Calculations on monoclinic Sr₅N₂S₂ (space group C2/m, #12) with r2SCAN meta-GGA (remark: without LO-TO splitting) yield a maximum zone-center phonon frequency (no LO-TO splitting) of 381 cm^-1.
With HSE06 hybrid DFT, we obtain for Mn on the Ru site in cubic RuPd₇ (space group Fm3̄m, #225) (1-in-4 replacement) (remark: doubtful: the cells may be in different spin or electronic states, so their differences needn't come from the stated change) an energy of substitution of -6.41 eV.
Calculations on the (112̄0) facet of hexagonal Ti₂PtNiAl₂ (space group P6̄m2, #187) (6.5 Å thick) with HSE06 hybrid DFT yield a density of electronic states g(E) within roughly 0.2 eV on either side of the Fermi level of 0.780 states/eV per atom.
With DFT (PBEsol), we obtain for rhombohedral Sb₃Te₂ (space group R3̄m, #166) a density of electronic states g(E) within roughly 0.4 eV on either side of the Fermi level of 0.502 states/eV per atom.
With HSEsol, we obtain for the (100) facet of monoclinic CsRbSb₂S₄ (space group C2, #5) (11.8 Å thick) an E_vac − E_VBM of 5.09 eV.
Calculations on the (112̄0) facet of trigonal In₄P₂AsSb (space group P3m1, #156) (8.6 Å thick) with HSE06 hybrid DFT yield an E_vac − E_VBM of 5.36 eV.
Calculations on Pt2Ag5 (space group C2/m) with EAM (force field) yield a shear modulus (VRH average) of 41.54 GPa, an E_Hill of 112.6 GPa, a ν_VRH of 0.356, a speed of sound (longitudinal, polycrystalline) of 3.658 km/s, a transverse sound velocity v_t of the polycrystalline aggregate of 1.730 km/s and a Debye temperature from elastic constants of 230.6 K.
With DFT-LDA, we obtain for the (112̄0) facet of trigonal Al₄PAs₃ (space group P3m1, #156) (4.0 Å thick) (remark: doubtful: it includes the strain energy of another functional's geometry) a surface energy per unit area of 0.80 J/m2.
Calculations on Sc on the Ti site (site 1 of 3) in trigonal Ti₃Ta₄NbC₄ (space group P3m1, #156) (16.7% Sc-doped) with optB86b-vdW yield a density of electronic states g(E) within roughly 0.4 eV on either side of the Fermi level of 0.693 states/eV per atom.
Calculations on orthorhombic LiScTi₂O₆ (space group Pmc2₁, #26) with SevenNet-l3i5 (machine-learned potential) yield an atomic volume of 10.4 Å^3/atom.
With r2SCAN meta-GGA, we obtain for Mg3CdTi4N8 (space group P1) an atomic volume of 12.8 Å^3/atom.
With HSE06 hybrid DFT, we obtain for NbIr (space group P21/m) a density of electronic states g(E) within roughly 0.2 eV on either side of the Fermi level of 0.503 states/eV per atom and a ⟨v_F⟩ of 6.278 10⁵ m/s.
Calculations on La6NSe3S2 (space group C2/m) with PET-OMAD-S (machine-learned potential) yield an atomic volume of 24.9 Å^3/atom.
Calculations on RuCu3Al8 (space group Pm-3m) with BEEF-vdW yield a density of electronic states g(E) within roughly 0.4 eV on either side of the Fermi level of 0.424 states/eV per atom.
With r2SCAN+rVV10, we obtain for a neutral Pt-on-Fe antisite defect in tetragonal Fe₄Pt₃Pd (space group P4/mmm, #123) (32 atoms per supercell) a density of electronic states g(E) within roughly 0.4 eV on either side of the Fermi level of 0.609 states/eV per atom, a spin polarization ratio near the Fermi energy of -53.63 %, a total magnetization of the cell of 54.44 μB and a maximum spin magnetic moment on a single atom of 3.355 μB.
With r2SCAN meta-GGA, we obtain for trigonal Sr₃Al₃Si₂NbO₁₄ (space group P321, #150) a median optical transition energy of 10.86 eV.
Calculations on the (100) facet of tetragonal Au₅Ag₄ (space group I4/mmm, #139) (17.3 Å thick) with HSE06 hybrid DFT yield a vacuum work function of 4.62 eV.
Calculations on the (100) surface of PdAg3 (space group Pmmn) (11.6 Å film) with HSE06 hybrid DFT yield a density of electronic states g(E) within roughly 0.2 eV on either side of the Fermi level of 0.208 states/eV per atom.
Calculations on HP2-SiS₂ with HSE06 hybrid DFT yield a unit-cell parameter a of 7.441 Å, a lattice constant b of 7.550 Å, a c of 15.24 Å and an angle β between the conventional lattice vectors a and c of 101.3 deg.
Calculations on a neutral Si-on-Mo antisite in MoSi (space group P4/nmm) (32-atom cell, Mo-rich) with SG4 (remark: doubtful: it includes the strain energy of another functional's geometry) yield an E_f of 3.00 eV.
Calculations on orthorhombic ZrNb₂C₂ (space group Immm, #71) with DFT (PBEsol) yield a formation enthalpy of -0.72 eV/atom.
With MACE-MPA-0 (machine-learned potential), we obtain for Zn on the Co site (site 1 of 4) in trigonal Sc₃Co₈Sn (space group P3m1, #156) (1-in-24 replacement) an energy of substitution of 0.17 eV.
With GAM, we obtain for orthorhombic Au₃CuGa₂ (space group Pmmn, #59) (remark: doubtful: it includes the strain energy of another functional's geometry) a formation enthalpy of -0.07 eV/atom.
Calculations on Nb on the Ta site in tetragonal TaRuPd₂ (space group P4/mmm, #123) (1-in-8 replacement) with r2SCAN meta-GGA yield a density of electronic states g(E) within roughly 0.4 eV on either side of the Fermi level of 0.635 states/eV per atom.
With r2SCAN meta-GGA, we obtain for CeNi2 (space group Fd-3m) a unit-cell parameter a of 7.119 Å. Experimentally, it has a = 7.19 Å (Cu2Mg type (C15)).
With HISS, we obtain for a (100) film of HfZrTa₂Si₂ (about 8 Å thick, with molybdenum in place of the outermost tantalum) (remark: doubtful) a vacuum work function of 4.23 eV.
With HSE06 hybrid DFT, we obtain for a (110) film of NbRuRhAl (about 8 Å thick, with copper in place of the outermost aluminum) a computed band-gap energy of 0.00 eV.
Calculations on a neutral Al monovacancy (next to 2 Rh and 6 Ru) in trigonal Ru₂RhAl₃ (space group P3̄m1, #164) (36 atoms per supercell) with r2SCAN+D3(BJ)-ATM yield a density of electronic states g(E) within roughly 0.4 eV on either side of the Fermi level of 0.641 states/eV per atom.
Calculations on ScAlO₃ perovskite with r2SCAN+rVV10 yield a computed widest band gap in the vicinity of the Fermi level of 5.184 eV and a computed gap between the highest occupied and lowest unoccupied levels of 5.184 eV.
With DFT (PBEsol), we obtain for F on the C site in B1 HfC (1-in-16 replacement) a density of electronic states g(E) within roughly 0.4 eV on either side of the Fermi level of 0.197 states/eV per atom.
With HSE12s, we obtain for Ag on the Pd site in tetragonal Hf₂PdCu₂ (space group P4/mbm, #127) (1-in-6 replacement) a density of electronic states g(E) within roughly 0.4 eV on either side of the Fermi level of 0.668 states/eV per atom.
With DFT (PBEsol), we obtain for DyAl3C3 (space group P63/mmc) a density of electronic states g(E) within roughly 0.4 eV on either side of the Fermi level of 0.650 states/eV per atom, a spin polarization ratio near the Fermi energy of -91.36 % and a maximum spin magnetic moment on a single atom of 4.835 μB.